DFT results

underdense amorphous InGaZnO4 of density 5.53 g/cm³, Zn atom (bonded to 4 O at 1.87 to 2.13 Å), melt-quench model no. 3, without defects | r²SCAN (remark: such values missed their lab check; a learned potential made the glass) | quadrupole coupling C_Q of ⁶⁷Zn: 24.1 MHz | field-gradient asymmetry η: 0.66